Calculated properties

Na3LuF6 in Cm was studied in r²SCAN, where its ε∞ equals 2.04.

tetragonal Na2LiGa3Te6 in I-42d, tetragonal was studied in r2SCAN+rVV10, where its total magnetic moment per atom equals 0.00 Bohr magnetons per atom.

Cs2Mg(TeO3)2 in R-3m was studied in the Bethe-Salpeter equation (on r2SCAN's bands), where its Eb^BSE (lowest singlet exciton) equals 1.377 eV, its energy offset ΔE of the lowest optically bright exciton from the lowest singlet state equals 0.000 meV, its total oscillator strength f_tot of the first bright exciton equals 2.04 per nm³ and its energy of the lowest singlet exciton relative to the lowest triplet equals 706.9 meV.

Within r2SCAN+rVV10, orthorhombic KHTe in Amm2, orthorhombic is found to have a calculated energy band gap of 2.69 eV.

Within r2SCAN+rVV10, tetragonal AcSbTe3Se in P4/nmm, tetragonal is found to have a hyperbolic bandwidth of 2.67 eV, a chroma of 9, a L* of 85, an a* (redness/greenness) of 1, a CIELAB yellow-blue coordinate b* of 9 and a minimum principal-axis plasma energy ħω_p,min of 0.28 eV.

tetragonal ThNCl in P4/nmm, tetragonal was studied in r2SCAN+rVV10, where its lowest zone-centre optical mode frequency equals 100 cm⁻¹, its max. Gamma-point phonon frequency (incl. LO/TO splitting) equals 637 cm⁻¹ and its lowest principal static relative permittivity equals 11.68.

tetragonal Al2TeO6 in P42/mnm, tetragonal was studied in r²SCAN (remark: without LO-TO splitting), where its top zone-centre optical mode equals 829 cm⁻¹.

hexagonal CsMgI3 in P63/mmc, hexagonal was studied in r²SCAN, where its volume equals 42.0 Å³ per atom.

hexagonal K3Cu2S3 in P-62m, hexagonal was studied in r²SCAN, where its mass per unit volume equals 2.93 g/cc, its energy relative to competing phases equals 8 meV per atom, its E_coh per atom equals 3.33 eV/atom and its D(EF) equals 0.34 per eV per atom.

LaOs4Sb12 in Im-3 was studied in GGA-PBEsol, where its fully quasi-harmonic average linear thermal expansivity at 300 K using the PBEsol functional equals 8.6 ppm/K and its absolute ratio of negative- to positive-Grüneisen mode contributions to thermal expansion at 300 K (PBEsol) equals 0.0 %.

CuMoF6 in P-1 was studied in r2SCAN+U, where its total magnetic moment per atom equals 0.12 Bohr magnetons per atom.

Within r²SCAN, tetragonal LuBi2O4I in P4/mmm, tetragonal is found to have an electron Fröhlich coupling constant α of 1.20, an electron Fröhlich polaron binding energy E_pol of 49.9 meV, a hole Fröhlich coupling constant α of 2.89, a large hole polaron binding energy of 117.6 meV, an average LO phonon energy of 41 meV and a high-frequency dielectric constant ε∞ used in the polaron model of 5.97.